Simulation summary

compound; case; method; remark; result
pristine Ru(0001); "reaction CCTBA → C12H9Co2O6* + H* (by C-H scission; CCTBA = dicobalt hexacarbonyl tert-butylacetylene), 1.01 nm² cell, gas at 10 Pa"; transition-state theory on rev-vdW-DF2//r2SCAN+rVV10; this method missed its lab check on sticking probabilities; "log10 of the reverse rate constant in s⁻¹ (250 °C) 6.0; log10 of the reaction probability per collision (250 °C) 0.0"
pristine Mo(110); "reaction Hf(NMe2)4 → C8H23HfN4* + H* (by C-H scission; Hf(NMe2)4 = tetrakis(dimethylamido)hafnium) at a full inhibitor layer of acetic acid (bound by AcOH → C2H3O* + O* + ½ H2; 3.9 per nm²), 1.54 nm² cell, gas at 10 Pa"; transition-state theory on optB88-vdW//r2SCAN+rVV10; "not checked against measurements; a product has no bond to the surface, and might desorb; with estimated vibrations"; log10 of the reverse rate constant in s⁻¹ (250 °C) 8.8
bare W(110); "reaction C2F3O* → CF3* + CO* at a full inhibitor layer of CF3COOH (bound by CF3COOH → C2OF3* + O* + ½ H2; 3.4 per nm²), 1.48 nm² cell"; transition-state theory on optB88-vdW//r2SCAN+rVV10; "r2SCAN+rVV10 missed its lab check on layers' densities and losses; the products may lie far above their lowest places"; log10 of the reverse rate constant in s⁻¹ (250 °C) 6.6
amorphous HfO2 with 6.7 OH per nm²; "reaction O-H* + Ru(EtCp)2 → O-Ru(EtCp)* + EtCpH (Ru(EtCp)2 = bis(ethylcyclopentadienyl)ruthenium) at a full inhibitor layer of acetic acid (bound by AcOH + OH* → C2H3O2* + H2O; 6.7 per nm²), less one molecule per cell,, 1.19 nm² cell, gas at 10 Pa"; transition-state theory on HSE06-D3(BJ)//r2SCAN+rVV10; "not checked against measurements; a surface atom is drawn up, over an unknown barrier; an unconfirmed saddle; one patch of a glass that a learned potential made; other bonds change too; with estimated vibrations"; log10 of the reverse rate constant in s⁻¹ (250 °C) 8.4
a-SiO2 with a surface OH coverage of 4.1 per nm²; "reaction [C11H19O2]* + RuO4 → [C11H19O2]O2RuO2* at a full inhibitor layer of 2,2,6,6-tetramethyl-3,5-heptanedione (enol) (bound by Hthd + OH* → C11H19O2* + H2O; 1.4 per nm²), less one molecule per cell,, 1.45 nm² cell, gas at 10 Pa"; transition-state theory on r2SCAN+rVV10; "not checked against measurements; an unconfirmed saddle; one patch of a glass that a learned potential made; other bonds change too; the slab has a lower form; with estimated vibrations"; log10 of the reverse rate constant in s⁻¹ (250 °C) 0.1
amorphous Al2O3 with 7.2 OH per nm²; reaction O-H* + PCl3 → O-PCl2* + HCl, 1.11 nm² cell, gas at 10 Pa; transition-state theory on HSE06-D3(BJ)//r2SCAN+rVV10; "r2SCAN+rVV10 missed its lab check on sticking probabilities; a lower path may exist; one patch of a glass that a learned potential made; other bonds change too; the slab has a lower form"; "log10 of the reverse rate constant in s⁻¹ (250 °C) -5.8; log10 of the reaction probability per collision (250 °C) -5.8"
clean TiN (100) facet; "reaction nPrCOOH → C4H7O2* + H* (by O-H scission, with the H going to the surface's N; nPrCOOH = butanoic acid), 1.16 nm² cell, gas at 10 Pa"; transition-state theory on optB88-vdW//r2SCAN+rVV10; "r2SCAN+rVV10 missed its lab check on sticking probabilities; the saddle may be that of another motion"; "log10 of the reverse rate constant in s⁻¹ (250 °C) 8.5; log10 of the forward rate per site in s⁻¹, ignoring the reverse reaction (250 °C) 4.4"
amorphous Si3N4 with 4.3 NH2 and 4.3 NH per nm²; "reaction BuNH2 → C4H11N* (in which the surface's N-Si bond parts; BuNH2 = butylamine), 1.16 nm² cell, gas at 10 Pa"; transition-state theory on rev-vdW-DF2//r2SCAN+rVV10; "this method missed its lab check on sticking probabilities; its edge-sharing tetrahedra may be unusually reactive; one patch of a glass that a learned potential made; other bonds change too; the slab has a lower form"; log10 of the reverse rate constant in s⁻¹ (250 °C) -1.2